DFT results

crystal; symmetry; theory; result
PrOs2Si2; I4/mmm; r2SCAN meta-GGA; "electron–phonon coupling constant λ 0.29; partial λ of the lowest three phonon branches relative to λ_tot 31 %; Tc (superconducting, no 4f moments) 0.00 K; anisotropic superconducting Tc neglecting 4f magnetic moments 0.00 K; γ (with electron-phonon mass enhancement) 7.0 mJ/(K² mol of formula units); total DOS at the Fermi level (both spins) 0.46 per eV per atom"
Nd5Sb3; P63/mcm; r2SCAN meta-GGA; "electron–phonon coupling constant λ 0.43; partial λ of the lowest three phonon branches relative to λ_tot 7 %; Tc (superconducting, no 4f moments) 0.36 K; anisotropic superconducting Tc neglecting 4f magnetic moments 0.46 K; McMillan Tc neglecting 4f magnetic moments 0.40 K; critical temperature Tc from the Allen–Dynes formula with the 4f electrons treated as nonmagnetic 0.41 K"
Sc4NbRu5; P4/mmm; r2SCAN meta-GGA; "electron–phonon coupling constant λ 0.22; partial λ of the lowest three phonon branches relative to λ_tot 22 %; superconducting critical temperature Tc 0.00 K; superconducting Tc from anisotropic theory 0.00 K; γ (with electron-phonon mass enhancement) 14 mJ/(K² mol of formula units); total DOS at the Fermi level (both spins) 0.48 per eV per atom"
V3CP; Cmcm; r2SCAN meta-GGA; "electron–phonon coupling constant λ 0.67; partial λ of the lowest three phonon branches relative to λ_tot 19 %; superconducting critical temperature Tc 7.0 K; superconducting Tc from anisotropic theory 8.3 K; superconducting transition temperature from the McMillan formula 7.7 K; Allen-Dynes superconducting critical temperature 7.9 K"
Mg3Pd4Zn; I4/mmm; r2SCAN meta-GGA; "electron–phonon coupling constant λ 0.15; partial λ of the lowest three phonon branches relative to λ_tot 34 %; superconducting critical temperature Tc 0.00 K; superconducting Tc from anisotropic theory 0.00 K; γ (with electron-phonon mass enhancement) 4.9 mJ/(K² mol of formula units); total DOS at the Fermi level (both spins) 0.22 per eV per atom"
Hf2PdSb3; P-4m2; r2SCAN meta-GGA; "electron–phonon coupling constant λ 0.59; partial λ of the lowest three phonon branches relative to λ_tot 28 %; superconducting critical temperature Tc 1.7 K; superconducting Tc from anisotropic theory 1.8 K; superconducting transition temperature from the McMillan formula 1.8 K; Allen-Dynes superconducting critical temperature 1.9 K"
TaMoC; P4/nmm; PBEsol+SOC; "electron–phonon coupling constant λ 0.92; partial λ of the lowest three phonon branches relative to λ_tot 43 %; superconducting critical temperature Tc 12 K; superconducting Tc from anisotropic theory 13 K; superconducting transition temperature from the McMillan formula 13 K; Allen-Dynes superconducting critical temperature 14 K"
LaPdSn; P-62m; PBEsol+SOC; "electron–phonon coupling constant λ 0.16; partial λ of the lowest three phonon branches relative to λ_tot 24 %; superconducting critical temperature Tc 0.00 K; superconducting Tc from anisotropic theory 0.00 K; γ (with electron-phonon mass enhancement) 2.1 mJ/(K² mol of formula units); total DOS at the Fermi level (both spins) 0.26 per eV per atom"